Calculated properties

We ran optB88-vdW on hexagonal TaSiC2 (P6_3mc) (pressure: 5 GPa) and found that its DOS within ~0.2 eV of EF is 0.355 states/eV per atom.

When C16 Zr2Ni (I4/mcm) (+3% biaxial strain in the (100) plane) is calculated with r2SCAN, the DOS within ~0.2 eV of EF is 0.952 states/eV per atom, the energy relative to the unstrained structure is 9.062 meV/atom and the mean in-plane stress σ∥ (positive = tensile) is 2.654 GPa.

When rhombohedral SnSi4C3Ge2 (R3m) (pressure: 1.5 GPa) is calculated with PBEsol, the DOS within ~0.2 eV of EF is 0.167 states/eV per atom.

When monoclinic ordered In0.5Al0.5Sb (Cm) (biaxially strained by -0.5% in the (100) plane) is calculated with r2SCAN, the DOS within ~0.2 eV of EF is 0.402 states/eV per atom.

We ran PBEsol on CoNiGeSi (P21) (-2% biaxial strain in the (001) plane) and found that its DOS within ~0.2 eV of EF is 0.420 states/eV per atom, its energy relative to the unstrained structure is 8.163 meV/atom and its mean in-plane stress σ∥ (positive = tensile) is -5.689 GPa.

We ran MS2 on VS2 (P-3m1) and found that its DOS within ~0.2 eV of EF is 0.682 states/eV per atom and its average Fermi velocity is 3.402 10⁵ m/s.

We ran PBEsol+SOC on hexagonal zirconium(III) nitride (ZrN) (P6_3/mmc) (uniaxial [0001] strain of -1%) and found that its DOS within ~0.2 eV of EF is 0.353 states/eV per atom and its average Fermi velocity is 4.646 10⁵ m/s.

We ran LDA on trigonal SnSi2 (P-3m1) (keeping the GeSi2 lattice) and found that its DOS within ~0.2 eV of EF is 0.245 states/eV per atom.